DFT results

* polar orthorhombic (Pca21) HfO2 with Al on 3.12% of the cation sites and H on 1.56% of the anion sites, zero stress, single Hf31AlO63H SQS, lowest-energy unconstrained switching path found, 32 f.u. reversed: DFT-LDA (remark: not checked against measurements) polarisation switching barrier 62.7 meV per formula unit
* wurtzite AlN alloyed with Be and Sn at 12.5% and 12.5% of the cation sites, respectively, zero stress, single Al36Be6Sn6N48 SQS, lowest-energy unconstrained switching path found, 48 f.u. reversed: r2SCAN+rVV10 (remark: not checked against measurements) polarisation switching barrier 72.7 meV per formula unit
* O-deficient orthorhombic Pca2_1 ZrO2 with uncompensated vacancies on 1.56% of the O sites, Zr32O63 supercell of a (111) film at 0% biaxial strain, uniform switching path where polar and spacer layers trade places in function: r2SCAN+rVV10 (remark: not checked against measurements) polarisation switching barrier 41.7 meV per formula unit, E_reversed − E_initial (dopants fixed in place) 7.8 meV per formula unit, half the switched polarization along c 54.4 μC/cm2, spontaneous polarization P_s perpendicular to the film plane 31.8 μC/cm2
* polar orthorhombic (Pca21) ZrO2 with Al on 3.12% of the cation sites and H on 1.56% of the anion sites, stress-free, one quasi-random Zr31AlO63H cell, uniform polarization reversal with the polar and spacer layers swapping roles: GGA-PBEsol (remark: not checked against measurements) polarisation switching barrier 39.7 meV per formula unit, E_reversed − E_initial (dopants fixed in place) 15.0 meV per formula unit, half the switched polarization along c 51.3 μC/cm2